DFT results

compound & space group & system & functional & remark & result \\
\hline
interstitial C at the Σ5 (310)[001] symmetric tilt grain boundary in bcc Mo & - & coverage of 1 C per 0.31 nm² of grain boundary, strained in tension perpendicular to the boundary at 0 K without Poisson contraction, 52-site bicrystal supercell with a smallest lateral dimension of 5.2 Å and boundaries separated by 13 Å & DFT (PBEsol) & not checked against measurements; usually a few % past an instability & ideal strength in tension, taken as the highest normal stress 34.0 GPa \\
tungsten (W) & Im$\bar{3}$m, No. 229 & ordered Pd-for-W substitution (1 per 16 W sites), W$_{15}$Pd cell in Pm-3m, no net charge, uniaxial-stress tension in [100], other stress components zero & DFT (PBEsol) & not checked against measurements; earlier instabilities weren't tested & ideal tensile strength (first maximum of the true stress) 21.9 GPa; engineering tensile strain at peak stress 12.5 %; ideal tensile strength change (σ$_{alloy}$ − σ$_{host}$)/σ$_{host}$ -26.7 % \\
cubic CuZn & Pm$\bar{3}$m, No. 221 & under [111] uniaxial tensile stress & r2SCAN meta-GGA & this method missed its lab check; in r2SCAN an instability sets in before the peak & ideal tensile strength (first maximum of the true stress) 16.4 GPa; ideal strength to Young's modulus ratio 0.062 \\
perfect crystal of L12 Al3Sc & - & normal tension on (111) at 0 K, lateral lattice clamped, no shear, smallest repeating cell (slip-free) & r2SCAN meta-GGA & not checked against measurements & ideal strength in tension, taken as the highest normal stress 16.4 GPa \\
MgF2 & P42/mnm & rutile-type structure, in tension along [001], other stresses relaxed & r2SCAN meta-GGA & this method missed its lab check; in r2SCAN an instability sets in before the peak & ideal tensile strength (first maximum of the true stress) 24.4 GPa; ideal strength to Young's modulus ratio 0.137 \\
titanium nitride (TiN) & Fm$\bar{3}$m, No. 225 & ordered W-for-Ti substitution (1 per 8 Ti sites), neutral Ti7WN8 cell of symmetry Fm-3m, in tension along [100], other stresses relaxed & r2SCAN meta-GGA & not checked against measurements; earlier instabilities weren't tested; the pure host has one before its peak & ideal tensile strength (first maximum of the true stress) 34.0 GPa; engineering tensile strain at peak stress 13.6 % \\
bulk NiAl in the CsCl structure, free of defects & - & normal tension on (112) at 0 K, lateral lattice clamped, no shear, smallest repeating cell (slip-free) & DFT (PBEsol) & not checked against measurements & ideal strength in tension, taken as the highest normal stress 28.0 GPa \\
gallium nitride (GaN) & P6$_{3}$mc, No. 186 & ordered Al-for-Ga substitution (1 per 8 Ga sites), wurtzite-type, uncharged Ga$_{7}$AlN$_{8}$ cell in space group P3m1, [0001] tensile loading with all other stresses relaxed to zero & HSE06 on r2SCAN geometries & not checked against measurements; earlier instabilities weren't tested & ideal strength in tension, estimated at the strain where the r2SCAN stress peaks 35.7 GPa \\
ZnS & P63mc & wurtzite structure, in tension along [2-1-10], other stresses relaxed & HSE06 on r2SCAN geometries & the same calculation in r2SCAN missed its lab check & ideal strength in tension, estimated at the strain where the r2SCAN stress peaks 11.8 GPa \\
cubic zirconium nitride (ZrN) & Fm$\bar{3}$m, No. 225 & under [110] uniaxial tensile stress & r2SCAN meta-GGA & this method missed its lab check; in r2SCAN an instability sets in before the peak & ideal tensile strength (first maximum of the true stress) 45.8 GPa; ideal strength to Young's modulus ratio 0.128 \\
orthorhombic zirconia (ZrO$_{2}$) & Pca2$_{1}$, No. 29 & polar orthorhombic, shortest axis b and longest a, tensile loading along [010] with the other five stress components relaxed & RPBE & the same calculation in r2SCAN missed its lab check; the crystal gives way abruptly & ideal tensile strength (first maximum of the true stress) 28.6 GPa \\
hexagonal boron nitride (BN) & P6$_{3}$mc, No. 186 & wurtzite-type, stretched along [2$\bar{1}$$\bar{1}$0] with transverse and shear stresses relaxed to zero & r2SCAN meta-GGA & this method missed its lab check; in r2SCAN an instability sets in before the peak & ideal tensile strength (first maximum of the true stress) 93.0 GPa; ideal strength to Young's modulus ratio 0.098 \\
Σ9 (221)[1$\bar{1}$0] symmetric tilt grain boundary in face-centred cubic Al with Bi replacing Al at the boundary & - & coverage of 1 Bi per 0.48 nm² of grain boundary, strained in tension perpendicular to the boundary at 0 K without Poisson contraction, 80-site bicrystal supercell with a smallest lateral dimension of 5.6 Å and boundaries separated by 14 Å & DFT (PBEsol) & not checked against measurements; a rearranged structure's, as it gave way in part first, so it may depend much on the loading steps; usually a few % past an instability & ideal strength in tension, taken as the highest normal stress 8.3 GPa \\
InP & F-43m & ordered alloy with C on 1 of 8 In sites, neutral In7CP8 cell of symmetry R3m, in tension along [111], other stresses relaxed & HSE06 on r2SCAN geometries & not checked against measurements; a rough estimate, from a coarse k-mesh; the cell distorts with no load, and only one orientation of that was followed; earlier instabilities weren't tested & ideal strength in tension, estimated at the strain where the r2SCAN stress peaks 9.76 GPa \\
cubic beryllium telluride (BeTe) & F$\bar{4}$3m, No. 216 & under [100] uniaxial tensile stress & DFT (PBEsol) & the same calculation in r2SCAN missed its lab check; in r2SCAN an instability sets in before the peak & ideal tensile strength (first maximum of the true stress) 24.7 GPa \\
monoclinic Ni$_{3}$Sn$_{4}$ & C2/m, No. 12 & Ni$_{3}$Sn$_{4}$-type, b < c < a, β = 105°, tensile σ along [100], all other σ$_{ij}$ = 0 & RPBE & the same calculation in r2SCAN missed its lab check & ideal tensile strength (first maximum of the true stress) 9.26 GPa \\
trigonal Ni$_{2}$Al$_{3}$ & P$\bar{3}$m1, No. 164 & D5₁₃, tension along [10$\bar{1}$0] with the transverse and shear stresses relaxed to zero & DFT (PBEsol) & the same calculation in r2SCAN missed its lab check & ideal tensile strength (first maximum of the true stress) 18.5 GPa \\
tetragonal tantalum trialuminide (TaAl$_{3}$) & I4/mmm, No. 139 & D022 structure, uniaxial tension along [001] at a constant hydrostatic pressure of 4 GPa, all other stress components relaxed, stress and strain measured from the hydrostatic state & DFT (PBEsol) & not checked against measurements; in r2SCAN an instability sets in before the peak & ideal tensile strength (first maximum of the true stress) 35.9 GPa; engineering tensile strain at peak stress 25 % \\
TiO2 & P42/mnm & rutile-type structure, in tension along [100], other stresses relaxed & HSE06 on r2SCAN geometries & the same calculation in r2SCAN missed its lab check; in r2SCAN an instability sets in before the peak & ideal strength in tension, estimated at the strain where the r2SCAN stress peaks 33.2 GPa \\
copper (Cu) & Fm$\bar{3}$m, No. 225 & ordered Ni-for-Cu substitution (1 per 16 Cu sites), neutral Cu$_{15}$Ni cell of space group Im-3m, uniaxial tension along [110], other stress components relaxed & r2SCAN meta-GGA & not checked against measurements; earlier instabilities weren't tested & ideal tensile strength (first maximum of the true stress) 5.80 GPa; engineering tensile strain at peak stress 7.5 %; ideal tensile strength change (σ$_{alloy}$ − σ$_{host}$)/σ$_{host}$ 6.7 % \\
cubic boron phosphide (BP) & F$\bar{4}$3m, No. 216 & under [110] uniaxial tensile stress & HSE06 on r2SCAN geometries & the same calculation in r2SCAN missed its lab check; in r2SCAN an instability sets in before the peak & ideal strength in tension, estimated at the strain where the r2SCAN stress peaks 48.9 GPa \\
cubic indium arsenide (InAs) & F$\bar{4}$3m, No. 216 & relaxed [100] tensile loading at a fixed hydrostatic pressure of 4 GPa, with the pressurized crystal as the stress and strain reference & DFT (PBEsol) & not checked against measurements; in r2SCAN an instability sets in before the peak & ideal tensile strength (first maximum of the true stress) 14.2 GPa; engineering tensile strain at peak stress 27.5 % \\